Within PBEsol, SnIn3Ni2 [#42] (remark: doubtful) is found to have a ΔH_mix relative to NiIn2 (I4/mcm) and NiSn2 (I4/mcm) of -7.465 meV per atom.